First-principles data

According to LAK on r2SCAN geometries, an O atom (bonded to 1 In, 2 Ga and 1 Zn at 1.85 to 2.39 Å) in a-InGaZnO₄ (low density, 5.24 g/cc) (quenched, defect-free, sample ID 2) (remark: such values missed their lab check; a learned potential made the glass; the sign means little, as η is near 1) has an oxygen-17 quadrupolar coupling C_Q of 4.09 MHz.